Task: estimate the HSE06 with spin-orbit coupling result for stannite CZSiS (I-42m).
Answer: excess of the least direct gap over the band gap by HSE06 with spin-orbit coupling 0.00 eV and narrowing of HSE06's band gap by spin-orbit coupling 0.01 eV

Task: estimate the HSE06 with spin-orbit coupling result for Pb3Se2S (Pmmn).
Answer: excess of the least direct gap over the band gap by HSE06 with spin-orbit coupling 0.00 eV and narrowing of HSE06's band gap by spin-orbit coupling 0.54 eV

Task: estimate the HSE06 with spin-orbit coupling result for Zn3BeTe4 (Pmn21).
Answer: excess of the least direct gap over the band gap by HSE06 with spin-orbit coupling 0.00 eV and narrowing of HSE06's band gap by spin-orbit coupling 0.31 eV

Q: What does HSE06 with spin-orbit coupling give for SiTe (P21/c)?
A: The excess of the least direct gap over the band gap by HSE06 with spin-orbit coupling is 0.11 eV and the narrowing of HSE06's band gap by spin-orbit coupling is 0.07 eV.

Q: What does HSE06 with spin-orbit coupling give for PbCdGeS4 (I-4)?
A: The excess of the least direct gap over the band gap by HSE06 with spin-orbit coupling is 0.19 eV and the narrowing of HSE06's band gap by spin-orbit coupling is 0.90 eV.

Task: estimate the HSE06 with spin-orbit coupling result for CuZn2GaTe4 (I-42m).
Answer: excess of the least direct gap over the band gap by HSE06 with spin-orbit coupling 0.00 eV and narrowing of HSE06's band gap by spin-orbit coupling 0.27 eV

Q: What does HSE06 with spin-orbit coupling give for InAlSi2Se4S2 (C2)?
A: The excess of the least direct gap over the band gap by HSE06 with spin-orbit coupling is 0.60 eV and the narrowing of HSE06's band gap by spin-orbit coupling is 0.04 eV.

Task: estimate the HSE06 with spin-orbit coupling result for TaI2Cl2 (Immm).
Answer: excess of the least direct gap over the band gap by HSE06 with spin-orbit coupling 0.00 eV and narrowing of HSE06's band gap by spin-orbit coupling 0.07 eV